DFT results

ordered Cs0.5Li0.5I [#71]
functional: DFT-PBEsol
static dielectric constant: 7